First-principles data

## (101̄1)-oriented CoNi₄ surface (R3̄m), 4.2 Å film
r²SCAN results
mean distance to the nearest neighbour: 2.380 Å
distance between the film's outermost nuclei: 3.413 Å
shortest distance between two atoms: 2.348 Å

## AgCuS₆ (C2/m), freestanding sheet, 2 layers
r2SCAN+D3(BJ) results
mean distance to the nearest neighbour: 2.123 Å
height between the outermost atoms: 13.39 Å
mean spacing of the layers: 7.899 Å